According to HSE06@PBE, monoclinic Al₂SbBr in Cm has a calculated energy gap of 0.53 eV. According to DFT-PBE, tetragonal Cd₄SnS₃Te₂ in I4mm (on the lattice of Pb4SnS3Te2) has a density of states N(E) averaged over approximately EF ± 0.2 eV of 0.157 states/eV per atom.